Simulation summary

At the HSE06 level, Cd substituting for Hg (site 2 of 2) in MgHg2ZnS4 in P3m1 (12.5% Cd) shows a calculated widest gap near the Fermi level of 1.495 eV and a calculated gap between filled and empty levels of 1.495 eV.

According to DD-RSH-CAM, hexagonal InGaO3 in P63/mmc has a calculated widest gap near the Fermi level of 4.401 eV and a calculated gap between filled and empty levels of 4.401 eV. In experiments on InGaO3 (β-Ga2O3 type, C2/m), the band gap is 3.3 eV (approximate).

At the PBEsol level, a phosphorus-for-germanium substitution in thortveitite-type indium germanate (1 out of 8) shows a calculated widest gap near the Fermi level of 1.986 eV and a calculated gap between filled and empty levels of 0.000 eV. In the lab, undoped In2Ge2O7 (C2/m) shows a band gap of 4.43 eV.

At the DSH level, a neutral F vacancy (3-fold site) in Ba2CuF6 in Cmce (36-atom cell) (remark: doubtful) shows a calculated widest gap near the Fermi level of 3.123 eV.

At the LDA level, a bromine-for-fluorine substitution in ReO3-type scandium fluoride (1 out of 24) shows a calculated widest gap near the Fermi level of 3.923 eV and a calculated gap between filled and empty levels of 3.923 eV.

At the HSE06 level, Br substituting for Te (site 1 of 5) in CdHgZn3Te5 in R3m (1 in 20) shows a calculated widest gap near the Fermi level of 0.905 eV and a calculated gap between filled and empty levels of 0.000 eV.

At the HSE06 level, Ga substituting for Zn in chalcopyrite ZnGeP2 in I-42d (1 in 10) shows a calculated widest gap near the Fermi level of 1.883 eV and a calculated gap between filled and empty levels of 0.000 eV. When undoped ZnGeP2 (chalcopyrite, I-42d) is measured, the band gap is 2.2 eV (0 K, direct).

At the r²SCAN level, NaP4N7 in C2/c shows a calculated widest gap near the Fermi level of 4.848 eV and a calculated gap between filled and empty levels of 4.848 eV.

According to r²SCAN, N substituting for O (site 4 of 4) in Mg3Zn4O7 in Imm2 (1 in 14) has a calculated widest gap near the Fermi level of 0.793 eV and a calculated gap between filled and empty levels of 0.579 eV.

At the vdW-DF2 level, W3Mg6O14N in Cm (dopants close together) (remark: doubtful) shows a calculated widest gap near the Fermi level of 1.246 eV.

According to HSE06, a neutral potassium self-interstitial in SnCdK2S4 in C2 (32 atoms per supercell) has a calculated widest gap near the Fermi level of 1.778 eV, a calculated gap between filled and empty levels of 0.606 eV, a net spin moment of the cell of 1 μB and a largest spin moment on one atom of 0.196 μB. When undoped SnCdK2S4 (monoclinic) is measured, the band gap is 2.2 eV.

At the HSE06 level, a gold-for-lead substitution (site 3 of 3) in SnHf2Pb3O9 in P3m1 (1 out of 9) (remark: doubtful) shows a calculated widest gap near the Fermi level of 2.102 eV.

At the optB88-vdW level, Zn3Hg2CdS6 in P3m1 shows a calculated widest gap near the Fermi level of 0.360 eV and a calculated gap between filled and empty levels of 0.360 eV.

At the HSE06 level, a neutral iodine antisite on the bismuth site in Bi2LaO4I in P4/mmm (32 atoms per supercell) shows a calculated widest gap near the Fermi level of 2.515 eV and a calculated gap between filled and empty levels of 2.515 eV.

According to DD-RSH-CAM, BiSn2Sb3Te8 in Cm has a calculated widest gap near the Fermi level of 0.422 eV and a calculated gap between filled and empty levels of 0.422 eV.

At the LDA level, a neutral vacancy on the astatine sublattice in Ca2SbAt in R-3m (28 atoms per supercell) (remark: doubtful: the moment doesn't fit the electron count, so bands are partly filled on this k-mesh) shows a calculated widest gap near the Fermi level of 0.561 eV and a calculated gap between filled and empty levels of 0.000 eV.

According to r²SCAN, a germanium-for-phosphorus substitution in silver phosphate in P-1 (1 out of 4) has a calculated widest gap near the Fermi level of 0.718 eV and a calculated gap between filled and empty levels of 0.000 eV.

At the HISS level, In6NP3As2 in Pm shows a calculated widest gap near the Fermi level of 0.226 eV and a calculated gap between filled and empty levels of 0.226 eV.

According to DD-r2SCANH, a neutral tin antisite on the germanium site (next to 2 Si and 2 Sn) in Sn2GeSi2 in P1 (30 atoms per supercell) has a calculated widest gap near the Fermi level of 0.804 eV and a calculated gap between filled and empty levels of 0.804 eV.

According to HSE06, a neutral iodine self-interstitial in Sr4GeTeI2 in P2/m (32 atoms per supercell) has a calculated widest gap near the Fermi level of 0.809 eV and a calculated gap between filled and empty levels of 0.000 eV.

According to HSE06+D3(BJ), a gallium-for-tin substitution in SnHfS2Se2 in P-3m1 (1 out of 4) has a calculated widest gap near the Fermi level of 0.740 eV and a calculated gap between filled and empty levels of 0.000 eV.

At the M05 level, a chlorine-for-selenium substitution in CrRbSe2 in P-3m1 (1 out of 18) (remark: doubtful) shows a calculated widest gap near the Fermi level of 1.327 eV and a calculated gap between filled and empty levels of 1.327 eV.

According to LAK, neutral lithium at an interstitial site in ZnMg6CaO8 in P4/mmm (32 atoms per supercell) has a calculated widest gap near the Fermi level of 3.286 eV and a calculated gap between filled and empty levels of 0.000 eV.

At the HSE06 level, WFeO4Cl in P4/nmm (remark: not the ground state) shows a calculated widest gap near the Fermi level of 3.274 eV, a calculated gap between filled and empty levels of 3.274 eV and a largest spin moment on one atom of 4.112 μB.

At the RS-DDH level, Ni3Fr2S4 in Fmmm shows a calculated widest gap near the Fermi level of 2.707 eV and a calculated gap between filled and empty levels of 2.707 eV.

At the HSE06 level, a neutral vacancy on the tellurium sublattice (next to 1 Cd and 3 Mg) in Cd3Mg2Se3Te2 in Cm (30 atoms per supercell) shows a calculated widest gap near the Fermi level of 0.937 eV and a calculated gap between filled and empty levels of 0.937 eV.

At the HSE06 level, a gold-for-cadmium substitution in cinnabar-type cadmium telluride (1 out of 12) shows a calculated widest gap near the Fermi level of 0.845 eV and a calculated gap between filled and empty levels of 0.000 eV. Experimentally, undoped CdTe (phase not stated) has a band gap of 1.5 eV (bulk crystal).

At the DD-r2SCANH level, a neutral nitrogen self-interstitial in AlGa5N6 in C222 (24 atoms per supercell) (remark: doubtful) shows a calculated widest gap near the Fermi level of 2.665 eV.

According to HSE06, a mercury-for-cadmium substitution (site 3 of 3) in Cd4STe3 in Pmn21 (1 out of 16) has a calculated widest gap near the Fermi level of 1.461 eV and a calculated gap between filled and empty levels of 1.461 eV.

At the M05 level, Cs2TeOF4 in Cmcm shows a calculated widest gap near the Fermi level of 7.758 eV and a calculated gap between filled and empty levels of 7.758 eV.

At the HSE06 level, a neutral vacancy on the cadmium sublattice (site 1 of 2) in ZnCd3S4 in Amm2 (32 atoms per supercell) (remark: doubtful: the run may have ended in a false, metastable or unconverged electronic or spin state) shows a calculated widest gap near the Fermi level of 1.793 eV and a calculated gap between filled and empty levels of 0.000 eV.

At the r2SCAN+rVV10 level, Ge8SSe7 in Pm shows a calculated widest gap near the Fermi level of 1.054 eV and a calculated gap between filled and empty levels of 1.054 eV.